- polar orthorhombic (Pca21) Hf$_{0.25}$Zr$_{0.75}$O$_{2}$ with Ti on 6.25% of the cation sites, at zero stress, single quasirandom Zr$_{23}$Hf$_{7}$Ti$_{2}$O$_{64}$ supercell without domain walls, tensor axes: 1 long axis, 3 along P (P = 0 in fluorite): GGA-PBEsol (remark: not checked against measurements) stiffness tensor element c$_{11}$ 330 GPa, stiffness tensor element c$_{22}$ 369 GPa, stiffness tensor element c$_{33}$ 360 GPa, stiffness tensor element c$_{23}$ 116 GPa, stiffness tensor element c$_{13}$ 92 GPa, stiffness tensor element c$_{12}$ 124 GPa
- Ir(111) (clean), band of the umbrella of CH3 bonded to Si (2 modes per cell) at the reacting site after the step SiMe3* → SiMe2* + Me* (earlier: SiMe3(NMe2) dissociates at its bond to NMe2), A$_{cell}$ = 1.0 nm²: rev-vdW-DF2 (remark: such values missed their lab check in r2SCAN+rVV10; the product may have lower forms) intensity-weighted ⟨ν̃_harm⟩ 1213 1/cm
- InP (space group F-43m), Ge on In's site at the P core of the 30° Shockley partial, Burgers vector 1/6⟨112⟩, line along ⟨110⟩, glide plane (111), core structure: glide set, with its core atoms paired along the line, one defect per 16.7 Å of line: r²SCAN nearest-neighbor distance of Ge in bulk, q = +1 2.38 angstrom, q_Löwdin(Ge), bulk, defect charge +1 0.35 e
- initially bare Mo(100), then modified (added S: 5.1 per nm²), recoil ejection of S from the surface, kick along the outward normal to the S atom, which has 5 S-Mo bonds to the surface and is outermost, 0.79 nm² cell at 0 K: r²SCAN (remark: this method missed its lab check on differences between elements' cohesive energies) rigid dissociation energy for loss of neutral S (no atoms relaxed) 6.91 eV
- ($\bar{1}$11)-oriented monoclinic HfO$_{2}$ with a bare surface, band of the Hf-O stretch of O bonded to three Hf and Mo (mixed with the Mo-O stretch of O bonded to three Hf and Mo; one mode per cell) at the reacting site after the step MoCl5 → MoCl4* + Cl*, A$_{cell}$ = 1.3 nm²: r2SCAN+rVV10 (remark: the product may have lower forms) mean bond distance of the stretching bonds 2.122 angstrom, Cartesian interatomic force constant along the bond 6.0 eV/Å²
- m-ZrO$_{2}$, scandium on the zirconium site, charge 0, spin 1/2, about C1 symmetry, nucleus: O with 2 Zr at 2.02 to 2.13 Å and 1 Sc at 2.06 Å, 2.79 Å from the atom with the most spin: PBEsol on HSE06 geometries (remark: a lower, rearranged state exists) Fermi contact hyperfine coupling a$_{iso}$ of ¹⁷O -4.30 MHz, electron–nuclear dipolar coupling constant T for ¹⁷O (A∥ = A$_{iso}$ + 2T) -8.94 MHz, ¹⁷O C$_{Q}$ 0.88 MHz, spin-up minus spin-down electron count in the atom's Voronoi cell 0.058 electrons
- reconstructed (101) surface of α-cristobalite SiO$_{2}$ with NH$_{2}$, with 4.9 HCl per nm² adsorbed, A = 1.63 nm² per surface cell: r2SCAN+rVV10 (remark: the surface is metastable, as it has a lower form) initial-state mean Bader charge of the surface nitrogen atoms that go on to bond 2 added H -1.61 e, avg. Bader partial charge, surface N carrying 2 added H, after modification -1.12 e
- a-InGaO (In:Ga = 1:5), In atom (bonded to 5 O and 1 H; to 5 O without the defect; 2.34 Å from the defect) at interstitial H (charge -1; as H on metal; nearest metals Ga at 1.6 Å, In at 2.3 Å, Ga at 3.0 Å, In at 3.1 Å and Ga at 3.2 Å): r²SCAN (remark: such values missed their lab check, which had only other elements; a learned potential made the glass; usually not the lowest form at this charge) ¹¹⁵In quadrupolar coupling constant C_Q 129 MHz, quadrupolar asymmetry 0.76